Calculated properties

formula	system	theory	remark	mean harmonic wavenumber weighted by IR intensity [cm^-1]
(101)-oriented alpha-cristobalite SiO₂ with 4.9 Q3 Si-OH surface sites per nm²	band of the Ru-C stretch of CH bonded to two C and Ru (2 modes per cell) at the reacting site before the step O-Ru(EtCp)* + N2H4 → O-Ru(NHNH2)* + EtCpH (earlier: Ru(EtCp)(dmpd) binds at O-H and loses dmpd as Hdmpd; dmpd = 2,4-dimethylpentadienyl), 1.6 nm² cell	rev-vdW-DF2	such values missed their lab check in r2SCAN+rVV10; less sure, as it couples to atoms that were held	433